Computed values

According to Meep, on r2SCAN, rhombohedral Zr$_{8}$O$_{3}$N$_{2}$ in R$\bar{3}$m has a WGP ER (λ = 365 nm) of 22.3 dB and a wire-grid transmission for the passed polarisation at 365 nm of 65 %.
At the Meep, on r2SCAN+rVV10 with the gap of HSE06 level, chalcopyrite copper aluminum telluride shows a WGP ER (λ = 365 nm) of 20.9 dB and a wire-grid transmission for the passed polarisation at 365 nm of 69 %.
According to Meep, on r2SCAN, rhombohedral Sr$_{2}$IrGa in R3m has a WGP ER (λ = 365 nm) of 13.3 dB and a wire-grid transmission for the passed polarisation at 365 nm of 57 %.
According to Meep, on r2SCAN, cubic Sc$_{3}$SiC in Pm$\bar{3}$m has a WGP ER (λ = 365 nm) of 40.5 dB and a wire-grid transmission for the passed polarisation at 365 nm of 63 %.